Calculated properties

## trigonal MnTiSr2Se6 in P-3m1
PET-OMat-S (machine-learned potential) results
E_form: -1.2 eV atom⁻¹

## monoclinic ordered In0.5Ga0.5Se in C2/m
MACE-MPA-0+D3(BJ) (machine-learned potential) results
E_form: -0.5 eV atom⁻¹

## Co4PtNi8 in C2/m
PET-OMat-S (machine-learned potential) results
E_form: 0.0 eV atom⁻¹

## tetragonal Au2Ta3 in I4/mmm
DFT (LDA) results
remark: doubtful: it includes the strain energy of another functional's geometry
E_form: -0.2 eV atom⁻¹

## orthorhombic TlAg2AsS4 in I222
DFT-HSE06 results
remark: doubtful
E_form: -0.2 eV atom⁻¹

## tetragonal Cu2Pt3Ni3Fe4 in I4/mmm
SevenNet-0 (machine-learned potential) results
remark: doubtful: it relaxed to a cell whose proportions differ from the given one's by over 8%
E_form: -0.1 eV atom⁻¹

## cubic AlFeCr2 in F-43m
DFT-PBEsol results
remark: doubtful
E_form: -0.1 eV atom⁻¹

## monoclinic ScKSeS in C2/m
DFT-PBEsol results
E_form: -1.7 eV atom⁻¹

## triclinic ZrHf5S2Se10 in P1
r2SCAN+D3(BJ) results
E_form: -1.6 eV atom⁻¹

## monoclinic MnCu4Te2Se2 in C2
TM results
remark: doubtful: it includes the strain energy of another functional's geometry
E_form: -0.1 eV atom⁻¹

## tetragonal CoNbTi2 in P4/mmm
DFT-PBEsol results
E_form: -0.2 eV atom⁻¹

## chalcopyrite ZnSiAs2 in I-42d
PET-OMat-S (machine-learned potential) results
E_form: -0.2 eV atom⁻¹
experiment: formation enthalpy = -92.9 kJ/mol

## Sc2HfP2 in P4/mbm
MACE-MPA-0 (machine-learned potential) results
E_form: -1.2 eV atom⁻¹

## rhombohedral AlVSc2O6 in R3
r2SCAN+D3(BJ)-ATM results
E_form: -3.4 eV atom⁻¹

## monoclinic ordered Ga0.8Al0.1In0.1As0.2P0.8 in C2
DFT-r2SCAN results
E_form: -0.5 eV atom⁻¹

## Hf3Co2Zn3 in P-62m
DFT-PBEsol results
E_form: -0.3 eV atom⁻¹